Calculated properties

We ran rev-vdW-DF2//r2SCAN+rVV10 on the reaction [C4H9S]* + W(CO)6 → [C4H9S]W(CO)5* + CO at a full inhibitor layer of butanethiol (bound by BuSH → C4H9S* + ½ H2; 5.6 per nm²), less one molecule per cell, on pristine (100) surface of TiN (1.78 nm² surface unit cell) (remark: not checked against measurements; a higher saddle may lie on the way; a structure isn't fully relaxed; an unconfirmed saddle; the reference layer relaxed to a lower form) and found that its activation barrier (from the adsorbed state) is 3.25 eV.
We ran r2SCAN with HSE06 band edges on hydrogen incorporated on the oxygen sublattice in t-hafnium(IV) oxide (remark: the carriers may be the host's own; a further charge may be stable; this method missed its lab check) and found that its highest stable charge is 3 e and its lowest stable charge is 1 e.
We ran r2SCAN+rVV10 on a freestanding (011)-oriented Hf<sub>0.5</sub>Zr<sub>0.5</sub>O<sub>2</sub> thin film 8 cation layers thick, cut from the ferroelectric orthorhombic Pca2_1 phase (c is the polar axis, cation planes alternate between Hf and Zr, per 1×2 cell of 75 Å²: 1 × F⁻ addition on the positive surface, 1 × O-to-F exchange on the negative surface) (remark: not checked against measurements) and found that its mean cation Bader charge in cation layer 1 (counted from the polarization's positive face) is 2.63 e, its mean cation Bader charge in cation layer 2 (counted from the polarization's positive face) is 2.65 e, its mean cation Bader charge in cation layer 3 (counted from the polarization's positive face) is 2.66 e, its mean cation Bader charge in cation layer 4 (counted from the polarization's positive face) is 2.67 e, its mean cation Bader charge in cation layer 5 (counted from the polarization's positive face) is 2.67 e and its mean cation Bader charge in cation layer 6 (counted from the polarization's positive face) is 2.67 e.
When gaseous IrH2(C2H4)Cp is calculated with ωB97X-D3(BJ), the dipole moment is 2.05 D.